Computed values

In₂PAs in P3m1, +2.4% biaxial strain in the (0001) plane / OFR2 / cell volume per atom 27.6 A^3/atom
strontium hafnium selenide (Sr₂HfSe₄) in Pbam / SevenNet-l3i5+D3(BJ) (machine-learned potential) / cell volume per atom 27.8 A^3/atom
ScNi2Si2 in I4/mmm / DFT (PBEsol) / cell volume per atom 13.5 A^3/atom
titanium aluminum silicide (Ti₂AlSi) in P4/mmm / N12 / cell volume per atom 14.6 A^3/atom
barium rhodium oxide (BaRh₂O₆) in P-31m / DFT-LDA / cell volume per atom 14.0 A^3/atom
Al₇N₂P₄As in R3m / PET-OMat-S (machine-learned potential) / cell volume per atom 18.1 A^3/atom
magnesium zinc selenide (MgZn₂Se₃) in I-4m2, -3% biaxial strain in the (001) plane / DFT (PBEsol) / cell volume per atom 23.0 A^3/atom
Cd₃MgSTe₃ in P3m1 / MACE-MPA-0 (machine-learned potential) / cell volume per atom 33.4 A^3/atom
francium cesium bromide (FrCs₃Br₄) in Cmmm, -0.75% biaxial strain in the (010) plane / r2SCAN meta-GGA / cell volume per atom 49.1 A^3/atom
AuCd₅ intermetallic in P-62m / DFT (PBEsol) / cell volume per atom 19.5 A^3/atom
Zr5In in P-62m / mBEEF / cell volume per atom 22.7 A^3/atom
HfPd₂ intermetallic in Fmmm / HSE06 hybrid DFT / cell volume per atom 16.9 A^3/atom
HfTaAl intermetallic in Ima2 / r2SCAN+D3(BJ)-ATM+SOC / cell volume per atom 18.3 A^3/atom
Ru4NiPdAl4 in Amm2, -0.5% uniaxial strain along [001] / DFT (PBEsol) / cell volume per atom 13.1 A^3/atom
Zr₅Hg intermetallic in P4/mmm / HSE06 hybrid DFT / cell volume per atom 22.8 A^3/atom
sodium manganese antimonide (NaMnSb) in P4/nmm / HSE06 hybrid DFT (remark: not the ground state) / cell volume per atom 27.9 A^3/atom
Ga5N2P2Sb in R3m / r2SCAN+SOC / cell volume per atom 18.0 A^3/atom
manganese zinc telluride (MnZn₃Te₄) in P-42m, +0.8% biaxial strain in the (110) plane / PET-OMat-S+D3(BJ) (machine-learned potential) / cell volume per atom 28.9 A^3/atom
Nb3Ti2Mo4 in P-3m1 / r2SCAN meta-GGA / cell volume per atom 16.4 A^3/atom
ZnSn3O4 in Pmm2 / r2SCAN+rVV10 / cell volume per atom 16.9 A^3/atom
Ga₃In₂As₂Sb₃ in R3m, -1% biaxial strain in the (10-10) plane / HSE06 hybrid DFT / cell volume per atom 28.4 A^3/atom
V2Co3 in I4/mmm, at 4 GPa / r2SCAN meta-GGA / cell volume per atom 11.2 A^3/atom
In₃ZnPTe₄ in P1 / PET-MAD-S 1.6 (machine-learned potential) / cell volume per atom 32.0 A^3/atom
K₃PS₃ in R3m / AM05 / cell volume per atom 28.4 A^3/atom